First-principles data

| formula | space group | case | theory | remark | result | measured |
|---|---|---|---|---|---|---|
| InAlPSb | P3m1, #156 | (11-20) surface plane, film 4.3 angstroms in thickness | PBE | - | electron affinity χ 3.73 eV | - |
| PdNiGeSi | P21/m | - | r2SCAN+rVV10 | - | volume per atom 14.0 Å^3/atom | - |
| Pt2GeSi | Pmc21 | In substituting for Ge, 1 in 8 | r2SCAN+SOC | doubtful: it includes the strain energy of another functional's geometry | substitution energy -0.18 eV | - |
| zinc-blende FeN | F-43m | (110) surface, 7.5 Å film | r2SCAN | doubtful | N(E) within ~0.2 eV of EF 0.525 states/eV per atom | - |
| MgMnTi₂O₆ | R3, #146 | - | LDA | - | largest atomic spin magnetic moment 4.593 Bohr magnetons | - |
| NbSbI | P-6m2, #187 | - | rev-vdW-DF2 | - | a-axis lattice constant 3.468 Å; c lattice constant 14.66 Å | - |
| YScN2 | - | (110) film, about 10 Å thick ({100} on the underlying cubic axes), with Al for the outermost Y | HSE06 | - | VBM depth below vacuum 5.17 eV | - |
| Zr₂AlC MAX phase | - | S incorporated on the C sublattice, site fraction 1/8 | PBEsol | - | N(E) within ~0.4 eV of EF 0.423 states/eV per atom | - |
| Ga₂In₂AsSb₃ | Cm, #8 | - | r2SCAN+rVV10 | doubtful: it includes the strain energy of another functional's geometry | E_f -0.23 eV per atom | - |
| monoclinic CuF2 | P21/c | (010) surface, 9.3 Å film | PET-MAD-S 1.6 (machine-learned potential) | - | surface energy per unit area 0.82 J/m² | - |
| wurtzite BP | - | neutral missing P atom, calculated in a cell of 48 atoms | HSEsol | - | calculated maximum bandgap in the neighbourhood of the Fermi energy 1.032 eV; calculated HOMO-LUMO energy gap ΔEHL 0.540 eV; net magnetic moment of the simulation cell (spin only) 1 Bohr magnetons; largest atomic spin magnetic moment 0.302 Bohr magnetons | undoped BP (F-43m): band gap = 2.1 eV |
| Sc₃Al₂N₅ | C2/m, #12 | neutral missing Sc atom (site 1 of 2), calculated in a cell of 30 atoms | PBEsol | - | average outward relaxation of the first-neighbor shell around the defect 0.102 Å; max. displacement of host atoms 0.185 Å | - |
| CdZnTe₂ | P3m1, #156 | (11-20) surface plane, film 4.5 angstroms in thickness | HSE06 | - | calculated bandgap 3.20 eV | - |
| NiAg₃ | Pm-3m, #221 | (111) surface plane, film 6.9 angstroms in thickness | EAM (force field) | - | surface energy per unit area 1.01 J/m² | - |
| ZnSiSb₂ | P3m1, #156 | (11-20) surface plane, film 8.6 angstroms in thickness | LDA | - | surface energy per unit area 0.55 J/m² | - |
| delafossite CuYO2 | R-3m | (11-20) surface, 7.0 Å film | PBE | - | calculated lowest direct bandgap 2.293 eV | - |
| Pb₂SSe | P3m1, #156 | - | PBEsol | - | E_f -0.42 eV per atom | - |
| GeSi₃ | P3m1, #156 | neutral missing Si atom (site 8 of 9), Ge-rich limit, 36-atom supercell | MACE-MPA-0 (machine-learned potential) | doubtful | E_form 2.75 eV | - |
| Bi₂Sb₄Te₉ | C2/m, #12 | - | PET-OMAD-S+D3(BJ) (machine-learned potential) | - | E_f -0.15 eV per atom | - |
| Ni | - | (001) surface plane, film 5.2 angstroms in thickness | PET-OMat-S (machine-learned potential) | - | surface energy per unit area 2.46 J/m² | Ni (Fm-3m): mean surface energy = 2.28 J/m² |
| Mo₃WS₄Se₄ | R3m, #160 | 2D form, 2 layers thick | MACE-MPA-0+D3(BJ) (machine-learned potential) | - | energy of cleavage 0.54 J/m² | - |
| Nb₂CrCo₃ | P6₃/mmc, #194 | - | r2SCAN | - | N(E) within ~0.4 eV of EF 1.138 states/eV per atom | - |
| YB₂C₂ | P4/mbm, #127 | Ta incorporated on the Y sublattice, site fraction 1/8 | rev-vdW-DF2 | doubtful: it includes the strain energy of another functional's geometry | substitution energy 3.52 eV | - |
| Na₈TiSiO₈ | P1, #1 | - | HSE06 | doubtful: it includes the strain energy of another functional's geometry | energy of mixing ΔE_mix (reference states: Na₄SiO₄ and Na₄TiO₄, both in space group P-1) 4.323 meV/atom | - |